Computed values

near-interfacial V_O center in the Al2O3 (amorphous)/β-Ga2O3(-201) stack, 5.0 Å into the amorphous Al2O3 from interface 1, total charge 0, reaction: the O vacancy + H2 → 2 H on its cations
functional: r²SCAN+rVV10
remark: one path at one site in one model; not checked against measurements
energy of the final state relative to the neutral site alone and H2 in the gas: -0.41 eV